Simulation summary

Within DFT-PBEsol, monoclinic Sr6IrRhC6P4N2 (Pm) is found to have a volume of 20.5 Å³ per atom.